Computed values

Q: What does RPBE//rev-vdW-DF2 give for CHCH(CH)O adsorbed on the Rh(100) surface (remark: the same calculation in rev-vdW-DF2 missed its lab check)?
A: The formation energy referenced to gas-phase CH4, H2O and H2 is 5.21 eV.

Task: estimate the harmonic transition-state theory on optB88-vdW//rev-vdW-DF2 result for decomposition of Cl2* to 2 Cl* on Si-terminated NiSi2(111) (remark: the same calculation in rev-vdW-DF2 missed its lab check on barriers; no saddle, as the path falls straight to the products; a reactant or product has no intact minimum).
Answer: log10 k_b (s⁻¹ per site, unit coverages) at 300 °C -22.1

Q: What does optB88-vdW//rev-vdW-DF2 give for Hf(NH)F3* dissociation to Hf(NH)F2* + F* on the HfN(100) surface exposing both Hf and N (remark: the same calculation in rev-vdW-DF2 missed its lab check)?
A: The barrier height from the adsorbed reactant to the transition state is 1.34 eV.

Task: estimate the DFT-r2SCAN result for the C_O–F_O pair in bixbyite In2O3 [Ia-3, No. 206] (charge -1, C1 symmetry, local vibrational mode: the 3rd highest of 3, in a phonon gap) (remark: its lab check passed, but had no case like this).
Answer: ν_harm 278 cm⁻¹ and harmonic frequency with ¹⁸O substituted for ¹⁶O at a nearby O site 277 cm⁻¹